Computed values

a-InGaZnO$_4$ obtained at a quenching rate of 270 K ps⁻¹, O atom (bonded to 2 Ga and 1 Zn; 3.47 Å from the defect) at interstitial H (charge -1; as a hydroxyl; nearest metals Ga at 2.4 Å, In at 2.5 Å, Zn at 2.5 Å, In at 2.8 Å and In at 2.8 Å) by DFT (r2SCAN) (remark: not checked against measurements; a learned potential made the glass; metals trap two of the electrons, and in HSE06 such forms are almost never as stable as charge +1; includes a lasting rearrangement of the glass; without the cell's charged background, about 0.2 eV higher per unit of positive charge; with the core hole its sign may differ) → initial-state O 1s binding energy relative to the average for oxygen in the defect-free film -0.25 eV, defect-induced initial-state shift in the O 1s binding energy of the same atom -0.31 eV